First-principles data

According to r2SCAN+rVV10, a sheet of GeSb2S2Te2 [R3m] (2 layers) (remark: doubtful) has an electron affinity (EA) of 5.73 eV.
When ZrO2 (phase not stated) is measured, the band gap is 5.8 eV (gate oxide). At the DFT-r2SCAN level, Bi substituting for Zr in rutile-type ZrO2 [P42/mnm] (1 in 8) shows a computed widest band gap in the vicinity of the Fermi level of 2.503 eV and a computed gap between the highest occupied and lowest unoccupied levels of 0.000 eV.
At the DFT-PBE level, the neutral Pb vacancy in PbTiSb2 [R3m] (28-atom cell, from the pure elements) shows a defect formation enthalpy ΔHf of 0.78 eV.
According to DFT (LDA), La3LuO6 [Cm] has an a-axis lattice constant of 13.36 Å, a unit-cell parameter b of 3.836 Å and a unit-cell edge length c of 6.542 Å.